First-principles data

* Zn₂Nb₃Ta₃ (#155), superlattice, 1/1 stacking: SevenNet-0 (machine-learned potential) bulk modulus 173 GPa
* Pd₄La₂Sb₂AsP (#11), superlattice, 2/2 stacking: PET-OMat-S (machine-learned potential) bulk modulus 100 GPa
* MgHfZr (P21/m), 2 + 2 superlattice: PET-MAD-S 1.6 (machine-learned potential) bulk modulus 64 GPa
* Sn₂K₄Ge₂As₂SbP (#6), superlattice, 2/2 stacking: SevenNet-l3i5 (machine-learned potential) bulk modulus 20 GPa